Calculated properties

La2AgP2O(110) slab [C2/m, monoclinic], 4.0 Å film by HSE -> computed lowest direct bandgap 1.155 eV
ordered MoS0.6Se1.4 [Cm, monoclinic], sheet, 2 layers by HSE06+D3(BJ) -> computed lowest direct bandgap 1.900 eV, harmonic mean of the directional hole effective masses 1.135 m_e
strontium orthosilicate(010) slab [Fddd, orthorhombic], 10.2 Å film by r²SCAN+D3(BJ)-ATM -> computed lowest direct bandgap 3.086 eV
MgAs2O6 [P-31m], (11-20) surface, 9.6 Å film by HSEsol -> computed lowest direct bandgap 4.034 eV